According to r²SCAN, As1 Cd1 P1 Sn1 (space group I2₁2₁2₁) (+2% (100) biaxial strain) has a longest distance from P to its first shell of neighbours of 2.597 Å and a strain normal to the (100) plane of -2.333 %.